Calculated properties

According to r²SCAN, FeRh4Ir in P4/mmm has an enthalpy of formation of -0.05 eV/atom. At the r²SCAN level, Hg2SO4 in P2/c shows an enthalpy of formation of -1.05 eV/atom. Measurements on it find a formation enthalpy of -741.99 kJ/mol (298 K). At the r²SCAN+rVV10 level, Ca4IrN3 in P21/m shows an enthalpy of formation of -0.89 eV/atom. At the r²SCAN+D4 level, TiOBr2 in Imm2 shows an enthalpy of formation of -2.01 eV/atom. At the r²SCAN+rVV10 level, KNaAl2Se4 in C2 shows an enthalpy of formation of -1.24 eV/atom. At the r²SCAN+rVV10 level, KCo2P2 in I4/mmm shows an enthalpy of formation of -0.58 eV/atom. According to r²SCAN, SrCdSn2O6 in R3 has an enthalpy of formation of -2.03 eV/atom. According to r²SCAN, Li4ZnO3 in C2 has an enthalpy of formation of -1.89 eV/atom. At the r²SCAN level, Rb3In3Te4I4 in P222 shows an enthalpy of formation of -0.95 eV/atom. According to r²SCAN, LuAlB4 in Cmmm has an enthalpy of formation of -0.54 eV/atom. At the r²SCAN+rVV10 level, Rb2Zn10P3I13 in Cm shows an enthalpy of formation of -0.72 eV/atom. At the r²SCAN+rVV10 level, NaInBr2 in P4/mmm shows an enthalpy of formation of -1.18 eV/atom. According to optB86b-vdW, Tl2SnGeI6 in R3 has an enthalpy of formation of -0.47 eV/atom. At the rev-vdW-DF2 level, Cu3InCl6 in P31m shows an enthalpy of formation of -0.77 eV/atom. At the rev-vdW-DF2 level, Sn2SI2 in R-3m shows an enthalpy of formation of -0.50 eV/atom. According to r²SCAN+rVV10, C3N4 in P-6m2 has an enthalpy of formation of 0.30 eV/atom. According to r²SCAN+rVV10, SrNiP2 in Cmcm has an enthalpy of formation of -0.63 eV/atom. At the HSE06+D3 level, Bi2TeSe2 in R3m shows an enthalpy of formation of -0.38 eV/atom. In experiments on Bi2TeSe2 (R-3m), the formation enthalpy is -128 kJ/mol. According to r²SCAN+rVV10, Ca3PdS4 in C2/m has an enthalpy of formation of -1.86 eV/atom. According to HSE06, CsBrF4 in I4/mcm has an enthalpy of formation of -1.64 eV/atom. At the r²SCAN level, HfIrZn in Cmcm shows an enthalpy of formation of -0.82 eV/atom. At the r²SCAN level, RbPbF3 in R3m shows an enthalpy of formation of -2.65 eV/atom. At the r²SCAN level, ZrSnPo in P4/nmm shows an enthalpy of formation of -0.60 eV/atom. According to r²SCAN, MgAu2O4 in I4_1/a has an enthalpy of formation of -0.97 eV/atom.